First-principles data

triclinic Ga2Al3SI9 (P-1) by r2SCAN => energy of formation -0.7 eV per atom
Pt2SnO6 (Pm), temperature: 300 by HSE06 => lattice thermal conductivity in its best direction at 300 K by the Boltzmann equation in HSE06 115.17 W/(m K), mean lattice thermal conductivity with one isotope of each element at 300 K by the Boltzmann equation in HSE06 54.06 W/(m K), share of the heat-carrying phonons' scattering that is by four-phonon collisions at 300 K by the Boltzmann equation in HSE06 4.2 %, free path beyond which half of the heat is carried at 300 K by the Boltzmann equation in HSE06 128.2 nm, lattice thermal conductivity along a at 300 K by the Boltzmann equation in HSE06 33.44 W/(m K), lattice thermal conductivity along b at 300 K by the Boltzmann equation in HSE06 115.17 W/(m K)
rhombohedral TlPb6MnFeSi6O21 (R-3) by r2SCAN => net moment 0.0 μB per atom
Pb2ZrGeO6 (R3m) by r2SCAN => energy of formation -2.1 eV per atom
TlRh5S8 (P-1), temperature: 600, bands: hse06, doping: 19 by Boltzmann transport at a constant relaxation time (r2SCAN's bands fitted to HSE06's, with spin-orbit coupling) => Seebeck coefficient with 10¹⁹ holes per cm³ at 600 K from the bands alone 468 μV/K, conductivity mass with 10¹⁹ holes per cm³ at 600 K 1.21 mₑ, complexity factor with 10¹⁹ holes per cm³ at 600 K 2.0, peak power factor with holes at 600 K for 10 fs 20.4 μW/(cm K²), peak power factor with holes at 600 K for 10 fs along the best axis 25.8 μW/(cm K²), ratio of the best axis's peak power factor with holes at 600 K to the worst axis's at that doping 1.7
monoclinic ScAsTe3 (201) surface (C2/m) by r2SCAN+rVV10 => surface energy 0.2 J/m²
Tl2SrTiSe4 (P21212) by r2SCAN+rVV10 => energy of formation -1.2 eV per atom
orthorhombic La2Pd3Si5 (Ibam) by r2SCAN => ratio of the second-greatest to the greatest of the three principal plasma energies 0.79, share of sunlight that a flat surface absorbs 45 %, transmittance of daylight through a film 10 nm thick 26 %, plasmonic quality −ε1/ε2 at 250 nm 0.08, reflectance at 250 nm 41 %, contrast of the reflectance between polarisations at 250 nm 4 points
cubic KBaHfTaO6 (F-43m), temperature: 300, grain: 20 by r2SCAN => lattice thermal conductivity in its best direction at 300 K by the Boltzmann equation in r2SCAN 9.48 W/(m K), mean lattice thermal conductivity with one isotope of each element at 300 K by the Boltzmann equation in r2SCAN 9.55 W/(m K), share of the heat-carrying phonons' scattering that is by four-phonon collisions at 300 K by the Boltzmann equation in r2SCAN 8.7 %, free path beyond which half of the heat is carried at 300 K by the Boltzmann equation in r2SCAN 17.3 nm, lattice thermal conductivity along a at 300 K by the Boltzmann equation in r2SCAN 9.48 W/(m K), lattice thermal conductivity along b at 300 K by the Boltzmann equation in r2SCAN 9.48 W/(m K)
GaGeSi3As (P212121) by r2SCANh => volume 22 Å³ per atom
orthorhombic SrBe2B (Cmmm) by r2SCAN+rVV10 => volume 16 Å³ per atom
Mg2TeS (I-42d) by r2SCAN+rVV10 => net moment 0.0 μB per atom
monoclinic FeInGa2 (P21/c) by r2SCAN+rVV10 => density 7.56 g/cm³, energy above competing phases 73 meV/atom, cohesive energy 3.42 eV/atom
Hf2OS3 (P21/m), carriers: electrons by HSE06 with spin-orbit coupling where it matters, over all directions => mean electron mass 0.76 electron masses
rhombohedral Bi2SnS4 (R-3m) by HSE06, with r2SCAN's spin-orbit correction => calculated band gap in the photodiode 0.39 eV
Cs5Ta2Nb3O10F10 (Cm) by r2SCAN => energy of formation -3.2 eV per atom